| Formula | Space group | System | Theory | Remark | Electron band mass [m0] | measured |
|---|---|---|---|---|---|---|
| LiAgPdO2 | Imm2 | - | DFT (PBE) | - | 0.78 | - |
| tetragonal H6 In1 Mg2 Tl1 | P4/mmm, no. 123 | 1 + 1 superlattice | DFT (r2SCAN) | doubtful: the gap is so narrow that the bands may be inverted | 0.25 | - |
| monoclinic Al1 B1 Ga2 P4 | Pm, no. 6 | - | DFT (r2SCAN) | - | 0.33 | - |
| monoclinic Ge1 O8 Si2 Sn1 | Pm, no. 6 | 1 + 1 superlattice | DFT (PBE) | - | 0.33 | - |
| rock-salt NaCl | - | - | DFT (r2SCAN) | - | 0.40 | - |
| tetragonal Br2 Cl1 Cs1 Sn1 | P4/mmm, no. 123 | - | DFT (PBEsol) | doubtful: the gap is so narrow that the bands may be inverted | 0.06 | - |
| trigonal Al2 Li1 Na1 S4 | P3m1, no. 156 | 1 + 1 superlattice | DFT (PBEsol) | doubtful: the gap is so narrow that the bands may be inverted | 0.27 | - |
| hexagonal C3 Hf1 Si2 | P6₃mc, no. 186 | - | DFT (r2SCAN) | - | 0.69 | - |
| ScInN2 | P3m1 | 3 + 3 superlattice | DFT (PBE) | - | 0.19 | - |
| wurtzite AlAs | - | - | DFT (r2SCAN) | doubtful | 0.32 | AlAs (zinc blende, F-43m): electron mass 0.71 m_e (density-of-states) |
| monoclinic Cl8 Hf1 Sn1 | P2, no. 3 | 1 + 1 superlattice | DFT-LDA | - | 2.61 | - |
| monoclinic Br1 Ca1 Cl1 | P2/m, no. 10 | 1 + 1 superlattice | DFT-LDA | - | 0.63 | - |
| Cs2IBr | Pmma | 4 + 4 superlattice | DFT (PBEsol) | - | 0.31 | - |
| CdMgZn2S4 | P-42m | - | vdW-DF | - | 0.19 | - |
| MgLaScO4 | I4mm | 1 + 1 superlattice | DFT (r2SCAN) | - | 0.65 | - |
| orthorhombic Br1 In1 | Cmcm, no. 63 | - | DFT (PBEsol) | - | 0.19 | - |